Calculated properties

a free-standing (001) film of 5 cation layers cut from non-polar orthorhombic (Pbcn) HfO2, indexed on a 4.9 × 5.7 × 5.2 Å cell, bare; r2SCAN+rVV10 (remark: not checked against measurements; the k-mesh can miss a band edge); ionization energy averaged over both surfaces 6.82 eV; mean of the top- and bottom-surface EAs 2.75 eV; calculated band gap (counting any surface states) 4.07 eV
freestanding (112)-oriented tetragonal Hf0.5Zr0.5O2 (P42/nmc) thin film with a thickness of 8 cation layers, orientation referred to a 3.6 Å × 3.6 Å × 5.2 Å cell, cation planes alternately Hf and Zr, 3 surface O replaced 1:1 with NH per 37 Å² on each face; r2SCAN+rVV10 (remark: the same calculation in HSE06 missed its lab check; sensitive to the arrangement of H; the k-mesh can miss a band edge); mean bulk-based ionization potential (IP) of the top and bottom surfaces 5.58 eV
free-standing (011) slab of polar orthorhombic (Pca21) ZrO2 with 8 cation layers, c-axis polarization, 3 NH3 added to each side of the slab, in-plane cell area 38 Å²; r2SCAN+rVV10 (remark: the same calculation in HSE06 missed its lab check; it may have no barrier to the lower form; some molecules are loosely bound and turn easily; sensitive to the arrangement of H; only metastable; the k-mesh can miss a band edge); IE from the bulk valence band edge (P⁺ face) 4.88 eV; IP (bulk VBM, P⁻ surface) 5.71 eV